Calculated properties

orthorhombic Zr4TaNb3N8 [Amm2], neutral O(i) defect, 32-atom supercell by PBEsol -> mean density of states in a window of roughly ±0.4 eV centred on EF 0.341 states/eV per atom
AgScO2 [C2/m] by BEEF-vdW -> median energy of optical excitations 5.358 eV
monoclinic W3Si5C8 [Pm] by BEEF-vdW -> mean density of states in a window of roughly ±0.4 eV centred on EF 0.359 states/eV per atom
hexagonal Hf3PtCu2Zn3 [P-62m] by r²SCAN+SOC -> mean density of states in a window of roughly ±0.2 eV centred on EF 0.672 states/eV per atom
orthorhombic TiNbNi [Ima2] by PBEsol -> B0 181 GPa
triclinic In6GaSb7 [P1], neutral V(In) defect (site 4 of 6), 28-atom supercell by PBEsol -> calculated gap between the highest occupied and lowest unoccupied levels 0.000 eV
orthorhombic CoZnSn [Ama2] by LDA -> mean density of states in a window of roughly ±0.2 eV centred on EF 0.583 states/eV per atom
tetragonal MgSc3Ru2 [P4/mmm] by vdW-DF2 (remark: doubtful) -> mean density of states in a window of roughly ±0.2 eV centred on EF 0.637 states/eV per atom
trigonal Hf3ZrSe7Te [P3m1], Br(Se) defect (site 5 of 7), 1 out of 21 by HSE06+D3(BJ) -> mean density of states in a window of roughly ±0.4 eV centred on EF 0.204 states/eV per atom
tetragonal V2S [P4/nmm], two-dimensional crystal, 3-layer stack by LDA -> cleaving energy 0.6 J m⁻²
tetragonal Ti2Pt2In [P4/mbm], (100) slab, t_film = 11.0 Å by r2SCAN -> mean density of states in a window of roughly ±0.2 eV centred on EF 0.898 states/eV per atom
trigonal La3Bi2Se [P-3m1] by PBEsol -> C33 81.52 GPa, C44 51.03 GPa, Poisson's ratio (Voigt–Reuss–Hill average) 0.274, polycrystalline P-wave velocity 3.611 km/s, isotropic aggregate VS 2.015 km/s, elastic Debye temperature θD 209.4 K
cubic ZrAuIn [F-43m], (110) slab, t_film = 20.4 Å by r2SCAN -> surface energy γ 1.8 J m⁻²
orthorhombic Ca2SiS4 [Fddd], (001) slab, t_film = 11.2 Å by HSE03 -> calculated min. direct gap 3.568 eV
monoclinic K2CaSnO4 [P2/m], F(O) defect (next to 1 Ca and 2 Sn), 1 out of 16 by r2SCAN -> substitution energy 0.0 eV
monoclinic Hf2Nb2S7Te [Cm], As(S) defect (site 2 of 7), 1 out of 14 by LDA (remark: doubtful: it includes the strain energy of another functional's geometry) -> substitution energy 1.8 eV